Crystal, Symmetry, Method, Magnetic moment [μB/atom]
filled skutterudite CeFe4P12, Im-3, r2SCAN, 0.00